Computed values

We ran DFT (PBEsol) on FeZnSSe in Cm, No. 8 (remark: doubtful: it includes the strain energy of another functional's geometry) and found that its formation energy is -0.36 eV per atom.
We ran PET-OMAD-S (machine-learned potential) on Ag6GaSb in Pmm2, No. 25 and found that its shear modulus (Hill average) is 22.69 GPa and its Young's modulus (Hill average) is 62.93 GPa.
We ran PBE+D3(BJ) on AsSbSTe2 in R3m and found that its hole mass (harmonic mean over directions) is 0.144 m_e.
We ran DFT (PBE) on FeNi in R-3m, No. 166 and found that its formation energy is 0.00 eV per atom.
We ran MACE-MPA-0 (machine-learned potential) on ScGaO3 in R32, No. 155 and found that its bulk modulus is 178 GPa.
When Ca2MnCoO6 in P4/mmm, No. 123 is calculated with DFT (PBEsol), the volume is 10.2 Å³ per atom.
We ran PET-OMat-S+D3(BJ) (machine-learned potential) on ordered Mg0.5Zn0.5O in P3m1, No. 156 (+1.5% biaxial strain in the (0001) plane) and found that its volume is 12.1 Å³ per atom.
When a 2D slab of ordered MoSSe0.5Te0.5 is calculated with DFT (PBE), the formation energy is -0.65 eV per atom.
We ran DFT (PBEsol) on a 2D slab of MoSnSe4 (on the lattice of VSnSe4) and found that its density of states within about 0.2 eV of the Fermi level is 0.656 states/eV per atom.
When InGaAl4P6 in C222 (+1.5% uniaxial strain along [010], other dimensions held) is calculated with GLLB-SC (remark: doubtful), the mean electron effective mass is 0.38 electron masses.
When Hf5SiN8 in R-3m, No. 166 is calculated with MACE-MPA-0+D3(BJ) (machine-learned potential), the volume is 12.1 Å³ per atom.
When Pb2ZrSnO6 in Pmm2, No. 25 is calculated with SevenNet-l3i5 (machine-learned potential), the volume is 14.7 Å³ per atom.
When La2PtAlSn2 in Imm2, No. 44 is calculated with DFT (r2SCAN), the density of states within about 0.2 eV of the Fermi level is 0.589 states/eV per atom.
When NiCuAl in P3m1, No. 156 (+2.4% biaxial strain in the (10-10) plane) is calculated with PET-OMAD-S (machine-learned potential), the volume is 12.4 Å³ per atom.
When Pb2AlNbO6 in P4/mmm, No. 123 is calculated with SevenNet-0 (machine-learned potential), the lowest optical phonon at the zone centre (negative if imaginary) is -117.1 cm⁻¹.
We ran DFT (PBE) on VNb2MoSi8 in P4/mmm (remark: doubtful: it includes the strain energy of another functional's geometry) and found that its formation energy is -0.42 eV per atom.
We ran PBE+D3 on InGaNSb in P3m1 (+1% biaxial strain in the (0001) plane) and found that its density of states within about 0.2 eV of the Fermi level is 0.200 states/eV per atom.
We ran TPSS on BiTe2 in C2/m, No. 12 and found that its calculated smallest direct gap is 0.371 eV.
When Ti2CuAl in Pmmm, No. 47 is calculated with PET-MAD-S 1.6 (machine-learned potential), the lowest optical phonon at the zone centre (negative if imaginary) is 156.1 cm⁻¹.
We ran DFT (PBE) on RuNbO4 in Cmmm, No. 65 (at 5 GPa) and found that its lattice constant a is 6.533 Å, its lattice constant b is 6.621 Å, its lattice constant c is 3.100 Å, its density is 6.389 g/cm³ and its mean distance to the nearest neighbour is 2.002 Å.
When Ag2GaAlO4 in Pc is calculated with DFT (PBEsol), the volume is 13.0 Å³ per atom.
We ran MACE-MPA-0 (machine-learned potential) on Li2NiZrO4 in C2/m (-1.6% uniaxial strain along [010]) and found that its energy relative to the unstrained cell is 1.647 meV/atom and its uniaxial stress, positive in tension is -3.219 GPa.
When CsLuSn2O6 in Amm2, No. 38 (at 1.5 GPa) is calculated with revTPSS, the mean electron effective mass is 0.20 electron masses.
We ran rVV10 on RhPd in P4/mmm, No. 123 (-3.6% uniaxial strain along [110]) and found that its density of states within about 0.2 eV of the Fermi level is 1.835 states/eV per atom and its mean Fermi velocity is 3.402 10⁵ m/s.